- gaseous S(OiPr)2, name: diisopropoxosulfur: G0W0@ωB97X-D3(BJ)//ωB97X-D3(BJ) (remark: not checked against measurements) E<sub>B</sub> of occupied level 17 (numbered from the HOMO, degenerate levels grouped) 21.4 eV, E<sub>B</sub> of occupied level 18 (numbered from the HOMO, degenerate levels grouped) 22.6 eV, E<sub>B</sub> of occupied level 19 (numbered from the HOMO, degenerate levels grouped) 24.9 eV, E<sub>B</sub> of occupied level 20 (numbered from the HOMO, degenerate levels grouped) 25.3 eV, E<sub>B</sub> of occupied level 21 (numbered from the HOMO, degenerate levels grouped) 31.3 eV, E<sub>B</sub> of occupied level 22 (numbered from the HOMO, degenerate levels grouped) 32.4 eV
- gaseous GeH3(NiPr2), name: (diisopropylamino)germane: G0W0@ωB97X-D3(BJ)//ωB97X-D3(BJ) (remark: not checked against measurements) E<sub>B</sub> of occupied level 17 (numbered from the HOMO, degenerate levels grouped) 22.3 eV, E<sub>B</sub> of occupied level 18 (numbered from the HOMO, degenerate levels grouped) 23.2 eV, E<sub>B</sub> of occupied level 19 (numbered from the HOMO, degenerate levels grouped) 24.9 eV, E<sub>B</sub> of occupied level 20 (numbered from the HOMO, degenerate levels grouped) 27.5 eV